First-principles data

Within DFT (PBEsol), Ag7Cu (P4/mmm) is found to have an E_form of 0.02 eV atom⁻¹.

Within PBEsol+D3(BJ), 2H-SnS2 (P-3m1, trigonal) (remark: doubtful: it includes the strain energy of another functional's geometry) is found to have an E_form of -0.60 eV atom⁻¹. In the lab, it shows a formation enthalpy of -40 kcal/mol (298 K).

Y6Ir4AgAu (I4/mmm, tetragonal) was studied in HSE06 hybrid DFT, where its E_form equals -0.84 eV atom⁻¹.

Within SevenNet-l3i5 (machine-learned potential), BaTiTe3 (P3m1) is found to have an E_form of -0.89 eV atom⁻¹.

Within r²SCAN-L, Lu2SnSe (R-3m, rhombohedral) is found to have an E_form of -1.17 eV atom⁻¹.

Within r2SCAN meta-GGA, WSTe (P2/m, monoclinic) (remark: doubtful: it includes the strain energy of another functional's geometry) is found to have an E_form of -0.23 eV atom⁻¹.

Within DFT (PBEsol), Sr3Pb5O8 (I4mm, tetragonal) is found to have an E_form of -1.69 eV atom⁻¹.

ZrCuSi (P6_3/mmc, hexagonal) was studied in HSE06 hybrid DFT, where its E_form equals -0.68 eV atom⁻¹.

Nb3Pd2 (I4/mmm, tetragonal) was studied in r2SCAN meta-GGA, where its E_form equals -0.27 eV atom⁻¹.

C7H7NO3S (P-1, triclinic) was studied in SevenNet-0+D3(BJ) (machine-learned potential) (remark: doubtful: it relaxed to a cell whose proportions differ from the given one's by over 8%), where its E_form equals -0.23 eV atom⁻¹.

Within DFT (PBEsol), Ta2Pd4Cu3 (C2/m, monoclinic) is found to have an E_form of -0.30 eV atom⁻¹.

Within DFT (PBEsol), CsRb3P2Br10 (Pmm2, orthorhombic) is found to have an E_form of -1.20 eV atom⁻¹.

Within DFT (PBEsol), Hf3C2 (P-3m1) is found to have an E_form of -0.83 eV atom⁻¹.

Within DFT-LDA, PtS (Fm-3m, cubic) is found to have an E_form of -0.14 eV atom⁻¹. Measurements on PtS (P42/mmc) find a formation enthalpy of -20.18 kcal/mol, or -0.4375 eV/atom (298 K).

Within r2SCAN meta-GGA, Bi2OS2 (P4/nmm) (remark: doubtful: it includes the strain energy of another functional's geometry) is found to have an E_form of -0.76 eV atom⁻¹.

Within WC, Sn2SeTe (P4/mmm, tetragonal) (remark: doubtful: it includes the strain energy of another functional's geometry) is found to have an E_form of -0.33 eV atom⁻¹.